Computed values

Ru(CH₂CHCHCH₂)(CO) adsorbate on Ru(0001)
functional: optB88-vdW//rev-vdW-DF2
remark: the same calculation in rev-vdW-DF2 missed its lab check
ΔE_form (ref. Ru(s), CH₄(g), H₂O(g), H₂(g)): 4.32 eV

missing silicon atom near the interface of pseudomorphic Si₀.₅Ge₀.₅ on Si(001), 7.7 Å into the Si0.5Ge0.5 from interface 1, at a site bonded to 2 Ge + 2 Si, Fermi level at the VBM of Si0.5Ge0.5, against Si
functional: DFT-r2SCAN
remark: one site in one model; not checked against measurements
formation energy of the 0 charge state: 2.92 eV
formation energy of the -1 charge state: 3.10 eV
formation energy of the -2 charge state: 3.51 eV

O-site Cl dopant in low-density a-InGaZnO₄ (5.53 g/cc), O site with original O–In bond lengths of 2.14, 2.18, 2.25 and 2.26 Å, E_F at the CBM, referenced to ½Cl₂ and ½O₂
functional: HSE06 (relaxed in HSE06)
remark: a learned potential made the glass; not checked against measurements; one site in one model
energy required to form the defect in charge state +1: 0.92 eV

SiClOCH(CH2N(CH3)2)(CH3) adsorbed on Ni/Si-terminated NiSi(010) (axes b < a < c)
functional: rev-vdW-DF2
remark: this method missed its lab check; some starts fell apart, so it may be short-lived
formation energy (against CH4(g), NH3(g), H2O(g), SiH4(g), HCl(g) and H2(g)): 0.95 eV

oxygen interstitial defect in a-In-Ga-O, In/Ga = 1/1, at a site where it rests at charge 0 as a peroxide ion, with O bonded to In at 2.24 Å, In at 2.39 Å, In at 2.63 Å, and O bonded to In at 2.13 Å, In at 2.17 Å, Ga at 2.34 Å, Fermi level at the conduction band minimum, against ½O2
functional: HISS
remark: a learned potential made the glass; not checked against measurements, and a related check on crystals missed; one site in one model
energy required to form the defect in charge state 0: 0.95 eV
energy required to form the defect in charge state -2: -1.97 eV

Si on C's site near the interface of SiO2 on 4H-SiC(1-100), 0.2 Å into the amorphous SiO2 from interface 1, at a site bonded to 1 O + 3 Si, Fermi level at the VBM of 4H-SiC, against Si and graphite
functional: HISS
remark: one site in one model; not checked against measurements
formation energy of the +1 charge state: -0.16 eV
formation energy of the 0 charge state: 0.53 eV
formation energy of the -1 charge state: 4.71 eV
formation energy of the -2 charge state: 9.32 eV

CCHCHC(C)CHC adsorbate on Rh(111)
functional: rev-vdW-DF2
remark: this method missed its lab check
formation energy relative to CH₄(g) and H₂(g): 7.35 eV

V_O near the interface of m-HfO₂ (001) over amorphous SiO₂, 3.5 Å into the amorphous SiO2 from interface 2, at a site bonded to 2 Si, Fermi level at the VBM of monoclinic HfO2, against O2 molecules
functional: HISS
remark: one site in one model; includes a wider rearrangement of the stack; not checked against measurements
formation energy of the +2 charge state: 0.18 eV

oxygen interstitial defect in a-In-Zn-O, In/Zn = 2/1, at a site where it rests at charge 0 as a peroxide ion, with O bonded to Zn at 2.03 Å, In at 2.18 Å, Zn at 2.44 Å, and O bonded to Zn at 2.09 Å, In at 2.28 Å, In at 2.56 Å, Fermi level at the conduction band minimum, against ½O2
functional: DD-PBE0
remark: a learned potential made the glass; not checked against measurements, and a related check on crystals missed; a single hole may be bound too weakly; one site in one model
energy required to form the defect in charge state -1: 0.46 eV

one F atom replacing one O atom in amorphous In-Ga-Zn oxide (In:Ga:Zn atomic ratio 10:1:1), parent site O, CN = 3: Ga 1.87 Å, In 2.19 Å, In 2.31 Å, Fermi level: CBM, references: ½F₂, ½O₂
functional: DD-PBE0
remark: a learned potential made the glass; not checked against measurements; one site in one model; includes a lasting rearrangement of the glass
energy required to form the defect in charge state -1: 1.20 eV

CCCC adsorbate on TaSi₂(101̄2), Si-terminated
functional: RPBE//rev-vdW-DF2
remark: the same calculation in rev-vdW-DF2 missed its lab check
formation energy relative to CH₄(g) and H₂(g): 6.93 eV

Si(CH3)2(OC(CH3)(CHC(CH3)(O))) adsorbed on Co(0001)
functional: optB88-vdW//rev-vdW-DF2
remark: the same calculation in rev-vdW-DF2 missed its lab check
formation energy referenced to gas-phase CH₄, H₂O, SiH₄ and H₂: 3.23 eV

SiCl* on Si-terminated IrSi(011) (setting with b < a < c)
functional: rev-vdW-DF2
remark: this method missed its lab check
energy of formation from SiH₄(g), HCl(g) and H₂(g): -1.89 eV

N(CH₃)₂/MoSi₂(112) adsorption system (tetragonal phase, Si-terminated, 15.7 Si/nm² preadsorbed), in-plane cell area 1.65 nm²
functional: RPBE//rev-vdW-DF2
remark: the same calculation in rev-vdW-DF2 missed its lab check on clean surfaces; the surface itself rearranges; the layer rearranges into a lower form than its reference; the search may have missed a lower arrangement of the layer; the layer is metastable
energy of formation from CH₄(g), NH₃(g) and H₂(g): 1.26 eV

AlH3Br adsorbed on Al/Sc-terminated Al3Sc(111)
functional: RPBE//rev-vdW-DF2
remark: the same calculation in rev-vdW-DF2 missed its lab check; some starts fell apart, so it may be short-lived
energy of formation from Al(s), HBr(g) and H₂(g): -1.23 eV

cyclo[C(CH2CH3)CH2CH2CH2CH2] adsorbed on Mo(110)
functional: r2SCAN+rVV10//rev-vdW-DF2
remark: the same calculation in rev-vdW-DF2 missed its lab check
formation energy relative to CH₄(g) and H₂(g): 4.78 eV